r²SCAN predicts that Pd8Mn (I4/mmm) has a net moment of 0.8 μB/atom.
optB88-vdW+SOC predicts that NpPt (Cmcm) ((001) in-plane biaxial strain of +3%, no out-of-plane cell relaxation) has a net moment of 1.8 μB/atom.
GGA-PBEsol gives SmYCo (Immm) ((100) in-plane biaxial strain of +1%, no out-of-plane cell relaxation) (remark: doubtful) a net moment of 2.0 μB/atom.
HSE predicts that Mn3ZnC2 (P63/mmc) (spins alternating (11-20) planes) has a net moment of 0.0 μB/atom.
GGA-PBEsol predicts that Na2BiFeO4 (P2/m) has a net moment of 0.0 μB/atom.
r²SCAN predicts that Mn2NiPdAl4 (Pmmm) (+4.5% biaxial strain in the (001) plane) has a net moment of 0.7 μB/atom.
r²SCAN gives Fe2Pd (P-3m1) (constrained to the Fe2Ni lattice) a net moment of 2.1 μB/atom.
GGA-PBEsol predicts that IrCo2Pt2 (P4/n) (remark: doubtful: two programs disagree under PBEsol) has a net moment of 0.8 μB/atom.
GGA-PBEsol predicts that Rh4Co5Ni (P-6m2) (uniaxially strained by +1% along [11-20]) has a net moment of 1.0 μB/atom.
LDA gives KNiRhCl6 (P312) a net moment of 0.2 μB/atom.
r²SCAN gives Ca3CoO (Pm-3m) (up-up-down magnetic order) a net moment of 0.1 μB/atom.
r²SCAN+D3(BJ) gives TiV3SSe7 (Pm) (on the lattice of TiMo3SSe7) a net moment of 0.3 μB/atom.